Simulation summary

At the PBE level, monoclinic Al$_4$W (No. 8) (+1% (010) biaxial strain) (remark: doubtful) shows a density of states N(E) averaged over approximately E$_F$ ± 0.4 eV of 0.286 states/eV per atom.

At the PET-OMat-S (machine-learned potential) level, Ta3NbC4 (C2/m) shows a compression modulus of 309 GPa.

According to HSEsol, L21 AlFe$_2$Ta has a calculated energy gap of 1.74 eV.

According to SevenNet-l3i5+D3(BJ) (machine-learned potential), defect chalcopyrite cadmium gallium selenide (No. 82) (-1% (110) biaxial strain) has an energy relative to the unstrained structure of 1.112 meV per atom and a direction-averaged in-plane stress σ$_{ip}$ (positive for tension) of -0.698 GPa.

According to PBEsol, zinc-blende indium(III) antimonide (+1% (001) biaxial strain) has a mass density of 5.617 g/cm^3, an average distance from each atom to its closest neighbor of 2.832 Å, a min. In–1NN distance of 2.832 Å, a longest center-to-vertex distance in the In coordination polyhedron of 2.832 Å and a (001) out-of-plane strain of -1.137 %. Experimentally, unstrained InSb (zincblende, F-43m) has a density of 5780 kg/m³ (298 K).

According to MACE-MPA-0 (machine-learned potential), tetragonal HfO$_7$Sr$_3$Ti (No. 107) (uniaxially strained by +1.5% along [001], zero transverse strain) has an energy relative to the unstrained structure of 2.325 meV per atom and an axial stress under uniaxial loading (tensile positive) of 3.416 GPa.

According to PBE, orthorhombic Ge$_2$O$_8$SiSn (No. 47) (-2% axial strain in the [010] direction) has an orientationally averaged effective hole mass (harmonic average) of 1.541 m0, an energy relative to the unstrained structure of 5.271 meV per atom and an axial stress under uniaxial loading (tensile positive) of -8.007 GPa.

According to PBE, Ga2AlN3 (Cm) (-3% biaxial strain in the (100) plane) has a longest center-to-vertex distance in the N coordination polyhedron of 1.969 Å and a (100) out-of-plane strain of 2.233 %.

At the PBE level, tetragonal Al$_2$O$_6$PbTi (No. 123) shows a C33 of 307.8 GPa, a C44 of 108.2 GPa, a Hill-averaged Poisson ratio of 0.255, an isotropic aggregate V$_P$ of 7.069 km s⁻¹, a shear sound speed (polycrystalline) of 4.056 km s⁻¹ and a θ$_D$^el of 617.1 K.

At the PBEsol level, tetragonal FeMnNi$_6$ (No. 123) shows a density of states N(E) averaged over approximately E$_F$ ± 0.2 eV of 0.723 states/eV per atom, a spin polarisation of the electronic states near the Fermi level of -34.85 % and a highest spin moment of any atom of 3.129 Bohr magnetons.

At the PBE level, PtNi6CuAl8 (Pmmm) (remark: doubtful: it includes the strain energy of another functional's geometry) shows a ΔH$_f$ of -0.62 eV atom⁻¹.

At the PET-MAD-S 1.6 (machine-learned potential) level, Ag2FBr (R-3m) shows a lowest q = 0 optical phonon frequency ν$_{opt}$ (minus sign if imaginary) of 63.11 cm⁻¹.